MS1 gives Rb$_2$ZrBrCl$_5$ in I4mm an atomic volume of 32.2 Å^3/atom.
Stillinger-Weber (force field) gives Cd$_2$HgS$_2$Te in I-4m2 an atomic volume of 27.7 Å^3/atom.
r2SCAN predicts that orthorhombic perovskite YGaO$_3$ has a CBM effective mass of 0.47 m_e.
PET-OMat-S (machine-learned potential) predicts that the neutral point defect V$_{\mathrm{Ge}}$ (4-fold site) in La$_2$NbIr$_4$Ge$_3$ in P-4m2 (30-atom cell, from the pure elements) has a formation energy E$_f$ of 2.95 eV.